Calculated properties

K3ClBr2 (P-6m2), P-6m2 atomic arrangement with 19% mixed pairs
functional: PET-OMAD-S (machine-learned potential)
energy relative to the P-6m2 order with 38% unlike pairs: 1.792 meV/atom